Task: estimate the r2SCAN+rVV10 shifted to the HSE06 gap result for Li3TlTiS4 [P-43m].
Answer: direct-transition absorption onset at α = 10 × 10⁴ cm⁻¹ 3.89 eV, 589 nm absorption coefficient due to k-conserving transitions 0.00 per μm and η_max of an ideal 0.5 μm thick solar cell (direct transitions only) 0.9 %

Task: estimate the r²SCAN result for Ca2Mg3Ir [No. 194].
Answer: G-modulus 20.7 GPa, Young's modulus 54.7 GPa, Poisson ratio 0.32, crystallographic density Dx 4.11 g/cm^3, inverse volume compressibility 49.6 GPa and universal anisotropy index (5G_V/GR + KV/KR − 6) 0.29

Task: estimate the r2SCAN+rVV10 result for Rb4N2Cl3 [No. 15].
Answer: hole effective mass along [001] 19 m0, effective hole mass parallel to b 35 m0 and mh* normal to the bc plane 49 m0

Q: What does r2SCAN+rVV10 give for Ta2PtS6 [No. 12]?
A: The stiffness matrix element C44 is 25.5 GPa, the stiffness matrix element C55 is 19.5 GPa, the stiffness matrix element C66 is 11.6 GPa, the stiffness matrix element C15 is 5.4 GPa, the stiffness matrix element C25 is 3.1 GPa and the stiffness matrix element C35 is 21.6 GPa.

Task: estimate the r²SCAN result for EuZnAsF [No. 129].
Answer: me* (∥ ab) 0.40 m0 and effective mass of electrons along the crystallographic c axis 2.6 m0

Q: What does r2SCAN+U give for Ca5Co3Si4O16 [No. 2]?
A: The dE_g/dP is -3.8 meV/GPa, the theoretical ∂Eg/∂(ln V) is 0.42 eV, the theoretical volume deformation potential of the minimum direct band gap is 1.05 eV, the d ln μ/d ln V of the magnetic moment μ is -0.01 and the inverse volume compressibility is 110 GPa.

Q: What does r2SCAN+rVV10 give for RbAlThTe4 [No. 11]?
A: The V/N is 36.3 Å³ per atom.

Task: estimate the r2SCAN shifted to the HSE06 gap result for Li3SmS3 [No. 148] (remark: 4f levels left out).
Answer: direct-transition absorption onset at α = 1 × 10⁴ cm⁻¹ 4.14 eV, theoretical onset energy in excess of the band gap Eg 0.33 eV, direct-transition absorption onset at α = 10 × 10⁴ cm⁻¹ 4.30 eV, 589 nm absorption coefficient due to k-conserving transitions 0.00 per μm and η_max of an ideal 0.5 μm thick solar cell (direct transitions only) 0.0 %

Q: What does HSE06 give for K2NaVOF5 [No. 107]?
A: The theoretical minimum vertical gap between the valence and conduction bands is 4.18 eV.

Task: estimate the r2SCAN + spin-orbit coupling result for cubic rubidium hexafluoromanganate(IV).
Answer: Mn orbital moment for magnetization along the a axis -0.017 Bohr magnetons

Q: What does r²SCAN give for Ba2Pb2Cu2TaO8Cl [No. 123]?
A: The n-type DOS effective mass is 1.7 m0, the conduction band effective density of states Nc at 300 K is 5.3e+19 cm⁻³, the energy separation to the next conduction band of the same spin is 0.03 eV, the valence-band hole effective mass is 0.76 m0, the hole density-of-states effective mass is 3.0 m0 and the effective valence band density of states (300 K) is 1.3e+20 cm⁻³.

Q: What does r²SCAN give for CaMg2Zn3 [P63/mmc]?
A: The Ca 3d projected DOS at the Fermi level (states/eV per Ca atom) is 0.64 and the Zn 3d projected DOS at the Fermi level (states/eV per Zn atom) is 0.005.

Q: What does r2SCAN+rVV10 give for KHg2VBr8 [No. 2]?
A: The energy separation to the next valence band of the same spin is 0.13 eV.

Q: What does r²SCAN give for Ta2Nb3W3 [No. 71]?
A: The interband contribution to ε2 at 3 eV is 19 and the interband contribution to ε2 at 5 eV is 22.

Q: What does r²SCAN give for PbIn2O5 [No. 63]?
A: The energy above hull (E_hull) is 43 meV/atom, the atomisation energy per atom is 4.20 eV per atom, the crystallographic density Dx is 7.18 g/cm^3 and the formation energy with SOC is -1.443 eV per atom.

Q: What does r2SCAN+rVV10 give for La4Te2S3 [No. 64]?
A: The reflectance at a wavelength of 450 nm is 29 %, the reflectance at a wavelength of 550 nm is 24 %, the reflectance at a wavelength of 633 nm is 19 % and the reflectance at a wavelength of 650 nm is 18 %.

Task: estimate the r2SCAN+rVV10 result for GaH2(BH4) [C2/c].
Answer: average volume of gallium atoms by Bader partitioning 14.2 Å^3, average volume of boron atoms by Bader partitioning 3.6 Å^3 and average volume of hydrogen atoms by Bader partitioning 10.0 Å^3

Task: estimate the r²SCAN result for RhPd5Au6 [Immm].
Answer: Fermi-level density of states g(EF) in the presence of SOC 0.75 per eV per atom

Q: What does r²SCAN give for Sr3Ag2In4 [No. 12]?
A: The unscreened Drude plasma energy is 3.28 eV, the lowest principal unscreened plasma frequency is 2.40 eV, the lowest plasmon energy ħω_pl is 10.49 eV, the LSPR quality factor −ε′/ε″ (λ = 633 nm) is 0.50, the αs (opaque sample) is 41 % and the visible light transmittance of a 10 nm film is 29 %.

Q: What does r²SCAN give for LaYZr2O7 [No. 74]?
A: The V/N is 13.8 Å³ per atom.

Task: estimate the HSE06 result for Sr6Au2N3Cl [P-3m1].
Answer: theoretical VBM–CBM gap 1.29 eV

Q: What does r2SCAN+rVV10 give for In2BiSb [No. 115]?
A: The bulk-to-shear modulus ratio is 2.16, the vl is 3.25 km/s, the transverse sound velocity is 1.74 km/s, the Debye velocity is 1.94 km/s, the Debye characteristic temperature is 175 K and the amorphous limit of the lattice thermal conductivity is 0.34 W/m-K.

Task: estimate the r2SCAN + spin-orbit coupling result for LaYIn2Se4 [P2/m].
Answer: energy separation of the spin-split valence bands 0.00 meV, linear spin-splitting coefficient for holes 0.00 eV Å, spin splitting of the conduction band 0.00 meV and conduction band spin splitting parameter αc 0.00 eV Å

Q: What does r²SCAN give for Sc2ZnSn [No. 123]?
A: The absorption cross section per particle volume (C_abs/V) for a small sphere immersed in water, 400 to 700 nm is 15 μm²/μm³ and the absorption cross section per particle volume (C_abs/V) for a small sphere immersed in water, 700 to 1350 nm is 7.4 μm²/μm³.